Sc$_{2}$PbSnO$_{6}$ [No. 146], +2% equibiaxial strain in (0001) by HSE → lattice constant a 5.641 Å, lattice constant c 14.48 Å, density 6.387 g/cm³, mean distance to the nearest neighbour 2.112 Å, shortest distance from Sn to its first shell of neighbours 2.084 Å, longest distance from Sn to its first shell of neighbours 2.125 Å
MgCdZn$_{4}$Se$_{2}$Te$_{4}$ [No. 21] by r²SCAN → lattice constant a 6.075 Å, lattice constant b 18.42 Å, lattice constant c 6.074 Å, density 5.210 g/cm³, mean distance to the nearest neighbour 2.600 Å, shortest distance from Zn to its first shell of neighbours 2.517 Å
BaGa$_{2}$B$_{2}$O$_{7}$ [No. 155] by r²SCAN → lattice constant a 5.033 Å, lattice constant c 25.67 Å, density 3.629 g/cm³, mean distance to the nearest neighbour 1.577 Å, mean distance from Ga to its 4 nearest neighbours 1.827 Å
SiC$_{2}$N$_{4}$ [No. 224] by r²SCAN → lattice constant a 6.641 Å, density 1.226 g/cm³, mean distance to the nearest neighbour 1.268 Å, shortest distance from N to its first shell of neighbours 1.200 Å, longest distance from N to its first shell of neighbours 1.200 Å